| formula | space group | functional | result |
|---|---|---|---|
| RaAgAuGeS$_4$ | P2$_1$, monoclinic | r²SCAN | heat of formation -0.88 eV atom⁻¹ |
| Sc$_3$Co$_2$C$_3$ | I4/mmm, tetragonal | r²SCAN | highest magnetic moment on any atom 1.71 μB; saturation magnetization 0.00 T; modulus of the electron spin polarization P(E$_F$) 0.00 %; energy gain of the FM state over the most stable alternative spin configuration -41 meV per magnetic atom |